Computed values

1. EuHfO3Cl [C2/m]: HSE calculated minimum direct band gap 3.14 eV